{"formula": "non-centrosymmetric orthorhombic Pca21 HfO2 with Se on 3.12% of the anion positions", "case": "no applied stress, Hf32O62Se2 model cell, single-domain crystal, axis convention: 1 the longest axis, 3 parallel to P on the fluorite-referenced branch", "xc": "LDA", "remark": "not checked against measurements", "elastic constant C11 [GPa]": 401, "elastic constant C22 [GPa]": 360, "elastic constant C33 [GPa]": 354, "elastic constant C23 [GPa]": 134, "elastic constant C13 [GPa]": 130, "elastic constant C12 [GPa]": 188}